Calculated properties

Calculations on α-TiNBr (space group Pmmn) with r2SCAN meta-GGA yield an ε∞ of 7.79.
Calculations on Tm2AlGe2 (space group P4/mbm) with PBEsol, at 300 K with vibrations yield a vibrationally corrected PBEsol equilibrium volume at 300 K of 19.96 A^3/atom.